First-principles data

With PET-MAD-S 1.6 (machine-learned potential), we obtain for GaAlCa₂N₂ [Ima2] an isotropic shear modulus μ (Hill approximation) of 51.80 GPa, a VRH Young's modulus of 128.1 GPa, a maximum zone-centre vibrational frequency of the computational cell of 806.1 cm⁻¹, a relative energy E_rel (reference: P4mm ordering) of 9.547 meV/atom, a VRH Poisson's ratio of 0.237 and a polycrystalline longitudinal sound velocity of 6.497 km s⁻¹.
Calculations on C₂₈H₃₀O₂S₂ [P1̄] (P = 3 GPa) with vdW-DF2 yield an electron effective mass of 1.18 m0.
Calculations on Zn₃HgCdSe₅ [Imm2] ((001) biaxial strain, ε = +3%) with r2SCAN yield a cell length a of 4.246 Å, a unit cell dimension b of 4.247 Å, a length of lattice vector c of 28.45 Å, a volumetric mass density of 5.851 g cm⁻³, a mean nearest-neighbour (NN) spacing of 2.523 Å and a minimum distance from Cd to its nearest neighbors of 2.651 Å.
With HSEsol+SOC, we obtain for Ni₂CoWMoSi₄ [C2] (ordered, space group C2, 0% unlike pairs) (remark: doubtful: it includes the strain energy of another functional's geometry) a relative energy E_rel (reference: Cm ordering) of -1.626 meV/atom.
Calculations on NaAgF2 [Pmma] with PBEsol (remark: without LO-TO splitting) yield an ω_max(Γ) of 360 cm⁻¹.
With r2SCAN, we obtain for Cd₂Pb₃Se₅ [R3̄m] (+2% [112̄0] uniaxial strain) an electron effective mass of 0.19 m0.
With RPA@r2SCAN, we obtain for ZrHf₃C₂Te₂ [P3m1] a formation energy per atom of -0.97 eV atom⁻¹.
Calculations on In₄Pd₅Ni [C2/m] with PBEsol yield a formation energy per atom of -0.27 eV atom⁻¹.